First-principles data

Q: What does r2SCAN give for CuAuSb2 (Amm2)?
A: The Cu 3d orbital occupancy per atom is 9.7, the Cu 3d-band center vs. EF (occupied states) is -3.02 eV, the Au 5d orbital occupancy per atom is 9.6, the Au 5d-band center vs. EF (occupied states) is -5.22 eV, the Sb 5s orbital occupancy per atom is 1.8 and the Sb 5s-band center vs. EF (occupied states) is -9.25 eV.